Calculated properties

r2SCAN+U run on NiTeO3 (space group Pnma) finished: mass per unit volume = 6.63 g cm⁻³, formation energy with respect to competing phases = 44 meV/atom
DFT-r2SCAN run on Li12Ag36Po5Te2 (space group P-3, No. 147) finished: mass per unit volume = 7.60 g cm⁻³, formation energy with respect to competing phases = 27 meV/atom, E_coh = 2.83 eV per atom, electronic density of states at the Fermi level N(E_F) = 0.18 per eV per atom
DFT-r2SCAN run on PdAu9Ta12N10 (space group Pmm2) finished: mass per unit volume = 16.42 g cm⁻³, formation energy with respect to competing phases = 46 meV/atom, E_coh = 6.38 eV per atom, electronic density of states at the Fermi level N(E_F) = 0.13 per eV per atom
DFT-HSE06 run on InGa7O12 (space group P-1) finished: mass per unit volume = 6.02 g cm⁻³, formation energy with respect to competing phases = 7 meV/atom
OFR2 run on Ni3ZnGa3Ge (space group R-3m, No. 166) finished: mass per unit volume = 7.83 g cm⁻³, electronic density of states at the Fermi level N(E_F) = 0.39 per eV per atom
r2SCAN+rVV10 run on CsSe3S3 (space group P1) finished: mass per unit volume = 3.55 g cm⁻³, formation energy with respect to competing phases = 33 meV/atom, E_coh = 2.95 eV per atom
DFT-r2SCAN run on potassium metasilicate (space group Cmce, No. 64) finished: mass per unit volume = 2.73 g cm⁻³, formation energy with respect to competing phases = -31 meV/atom, E_coh = 5.01 eV per atom [expt.: K2SiO3 (orthorhombic): density = 2.417 g/cm³]
LAK run on MgBe7Si8P16 (space group P-4) finished: mass per unit volume = 2.40 g cm⁻³, formation energy with respect to competing phases = 26 meV/atom
DFT-r2SCAN run on TaO(AsO4) (space group P41212) finished: mass per unit volume = 5.11 g cm⁻³, formation energy with respect to competing phases = 11 meV/atom, E_coh = 5.75 eV per atom
DFT-r2SCAN run on Cs2La4Th2Ge5Se7 (space group P1, No. 1) finished: mass per unit volume = 5.62 g cm⁻³, E_coh = 4.79 eV per atom
DFT-r2SCAN run on ordered Mg0.25Hg0.75S (space group I-42m, No. 121) finished: mass per unit volume = 6.25 g cm⁻³, formation energy with respect to competing phases = 38 meV/atom, E_coh = 2.41 eV per atom
r2SCAN+rVV10 run on 2H-niobium ditelluride, no spin finished: mass per unit volume = 7.21 g cm⁻³, E_coh = 4.46 eV per atom, electronic density of states at the Fermi level N(E_F) = 0.911 per eV per atom [expt.: NbTe2 (C2/m): density = 7.6 g/cm³]
DFT-r2SCAN run on BaZr4Tc2RuSn (space group P4/nmm) finished: mass per unit volume = 7.42 g cm⁻³, formation energy with respect to competing phases = 21 meV/atom, E_coh = 5.76 eV per atom, electronic density of states at the Fermi level N(E_F) = 0.49 per eV per atom
DFT-r2SCAN run on GaAs3O9 (space group Cc, No. 9) finished: mass per unit volume = 4.20 g cm⁻³, formation energy with respect to competing phases = 34 meV/atom, E_coh = 4.23 eV per atom
DFT-r2SCAN run on ordered Hg0.5Cd0.5SiAs2 (space group Pc, No. 7) finished: mass per unit volume = 5.79 g cm⁻³, formation energy with respect to competing phases = 19 meV/atom, E_coh = 2.91 eV per atom
r2SCAN+D4 run on AgSbSeS (space group Pnma, No. 62) finished: mass per unit volume = 5.64 g cm⁻³, formation energy with respect to competing phases = 15 meV/atom
DFT-r2SCAN run on Ba4LaIn2HfO10 (space group P4/mmm, No. 123) finished: mass per unit volume = 6.91 g cm⁻³, formation energy with respect to competing phases = 58 meV/atom, E_coh = 5.73 eV per atom, electronic density of states at the Fermi level N(E_F) = 0.10 per eV per atom
DFT-r2SCAN run on CoRu3 (space group P6_3/mmc, No. 194) finished: mass per unit volume = 11.78 g cm⁻³, formation energy with respect to competing phases = 130 meV/atom, E_coh = 5.76 eV per atom, electronic density of states at the Fermi level N(E_F) = 0.99 per eV per atom
r2SCAN+rVV10 run on Na4Li2RhSb4 (space group P4/mnc, No. 128) finished: mass per unit volume = 4.71 g cm⁻³, formation energy with respect to competing phases = 200 meV/atom, E_coh = 2.65 eV per atom, electronic density of states at the Fermi level N(E_F) = 0.32 per eV per atom
r2SCAN+rVV10 run on CaBe2As2 (space group Pnma, No. 62) finished: mass per unit volume = 4.06 g cm⁻³, formation energy with respect to competing phases = 39 meV/atom, E_coh = 3.95 eV per atom
r2SCAN+rVV10 run on PbGe4O10 (space group Pnnm, No. 58) finished: mass per unit volume = 7.27 g cm⁻³, formation energy with respect to competing phases = 29 meV/atom, E_coh = 4.89 eV per atom
DFT-r2SCAN run on Ca4MgO5 (space group R-3m, No. 166) finished: mass per unit volume = 3.43 g cm⁻³, formation energy with respect to competing phases = 58 meV/atom, E_coh = 5.54 eV per atom
DFT-r2SCAN run on WCo4GeB2 (space group I4/mcm, No. 140) finished: mass per unit volume = 9.78 g cm⁻³, formation energy with respect to competing phases = 251 meV/atom, E_coh = 5.38 eV per atom, electronic density of states at the Fermi level N(E_F) = 0.30 per eV per atom
DFT-r2SCAN run on LuCuSe2 (space group P6_3mc, No. 186) finished: mass per unit volume = 7.37 g cm⁻³, formation energy with respect to competing phases = 19 meV/atom, E_coh = 4.67 eV per atom [expt.: LuCuSe2 (trigonal, P-3): density = 7.35 g/cm³ (X-ray)]
DFT-r2SCAN run on Sc6Ta2C7 (space group Fm-3m, No. 225) finished: mass per unit volume = 6.19 g cm⁻³, formation energy with respect to competing phases = 42 meV/atom, E_coh = 6.91 eV per atom, electronic density of states at the Fermi level N(E_F) = 0.26 per eV per atom
DFT-r2SCAN run on TiRh2Zn (space group Fm-3m) finished: mass per unit volume = 9.59 g cm⁻³, formation energy with respect to competing phases = -95 meV/atom, E_coh = 5.12 eV per atom, electronic density of states at the Fermi level N(E_F) = 0.11 per eV per atom
r2SCAN+rVV10 run on Sr5AuBi3 (space group P6_3/mcm, No. 193) finished: mass per unit volume = 6.75 g cm⁻³, E_coh = 3.45 eV per atom, electronic density of states at the Fermi level N(E_F) = 0.041 per eV per atom
r2SCAN+rVV10 run on NbPdTe5 (space group Pnma, No. 62) finished: mass per unit volume = 7.20 g cm⁻³, formation energy with respect to competing phases = -8 meV/atom, E_coh = 3.80 eV per atom, electronic density of states at the Fermi level N(E_F) = 0.28 per eV per atom
DFT-r2SCAN run on MgSe (space group P63/mmc) finished: mass per unit volume = 3.50 g cm⁻³, formation energy with respect to competing phases = 49 meV/atom, E_coh = 3.55 eV per atom [expt.: MgSe (phase not stated): density = 4.21 g/cm³, cohesive energy = 662 kJ/mol (heats of formation)]
DFT-r2SCAN run on Nd2Rh2Al (space group C2/c, No. 15) finished: mass per unit volume = 8.06 g cm⁻³, formation energy with respect to competing phases = -14 meV/atom, electronic density of states at the Fermi level N(E_F) = 0.44 per eV per atom
DFT-r2SCAN run on HfAl4Si2C6 (space group P-3m1) finished: mass per unit volume = 4.70 g cm⁻³, formation energy with respect to competing phases = 71 meV/atom, E_coh = 6.14 eV per atom
r2SCAN+rVV10 run on PtHgCd2 (space group Fm-3m) finished: mass per unit volume = 13.83 g cm⁻³, formation energy with respect to competing phases = 116 meV/atom, E_coh = 2.52 eV per atom, electronic density of states at the Fermi level N(E_F) = 0.28 per eV per atom